First-principles data

Formula	Symmetry	Method	Result
PtMo2Ti	P4_2/mmc	MACE-MPA-0 (machine-learned potential)	GH 73.44 GPa; aggregate Young's modulus Y (VRH) 200.2 GPa; elastic constant C11 413.8 GPa; elastic constant C12 163.1 GPa; elastic constant C13 174.7 GPa; elastic constant C33 346.2 GPa
SnCa3Se4	Pm-3m	PET-OMAD-S (machine-learned potential)	GH 28.98 GPa; aggregate Young's modulus Y (VRH) 73.37 GPa; highest Gamma-point phonon wavenumber of the calculated cell 183.6 cm^-1; Hill-averaged Poisson ratio 0.266; longitudinal wave velocity of the polycrystalline aggregate 4.499 km s⁻¹; shear sound speed (polycrystalline) 2.541 km s⁻¹
SnMgSr	Pnma	PET-OMAD-S (machine-learned potential)	GH 26.79 GPa; aggregate Young's modulus Y (VRH) 64.38 GPa; Hill-averaged Poisson ratio 0.202; longitudinal wave velocity of the polycrystalline aggregate 4.015 km s⁻¹; shear sound speed (polycrystalline) 2.454 km s⁻¹; elastic Debye temperature θD 263.5 K
Ga3B2As4Sb	Cm	PET-MAD-S 1.6 (machine-learned potential)	GH 57.13 GPa; aggregate Young's modulus Y (VRH) 138.6 GPa; Hill-averaged Poisson ratio 0.213; Vickers hardness (empirical model) 8.627 GPa; longitudinal wave velocity of the polycrystalline aggregate 5.338 km s⁻¹; shear sound speed (polycrystalline) 3.224 km s⁻¹